Simulation summary

formula; space group; theory; heat of formation [eV atom⁻¹]
TlBiS2; R-3m, no. 166; PBE; -0.4
YO(OH); P21/m; PBE; -2.6